crystal	system	functional	remark	result
N adatom overlayer on Rh(100)	1.16 nm² cell	r2SCAN+rVV10//rev-vdW-DF2	the surface itself rearranges	adlayer formation energy per adsorbate at 8.6/nm², with gas-phase N₂ as the reference state -0.38 eV; adlayer formation energy per adsorbate at 10.3/nm², with gas-phase N₂ as the reference state -0.13 eV; adlayer formation energy per adsorbate at 12.0/nm², with gas-phase N₂ as the reference state 0.08 eV; adlayer formation energy per adsorbate at 13.8/nm², with gas-phase N₂ as the reference state 0.21 eV
adsorbed OH on Al/Cu-terminated η2-CuAl(001), axes b < c < a	1.23 nm² cell	r2SCAN+rVV10//rev-vdW-DF2	not checked against measurements; the surface itself rearranges; lies above a mixture of thinner and denser layers in rev-vdW-DF2	E_f per adsorbate at 2.4 nm⁻² (average, referenced to H₂O(g) and H₂(g)) -1.50 eV